Simulation summary

Task: estimate the PBEsol result for CuAu-ordered InGaP2.
Answer: ΔE_f -0.28 eV/atom

Task: estimate the PET-MAD-S 1.6 (machine-learned potential) result for TaNbN2 (P-3m1).
Answer: isotropic shear modulus μ (Hill approximation) 183.9 GPa, Hill-averaged Young's modulus 446.9 GPa, elastic tensor component C11 501.7 GPa, elastic tensor component C12 189.2 GPa, elastic tensor component C13 91.56 GPa and elastic tensor component C33 602.4 GPa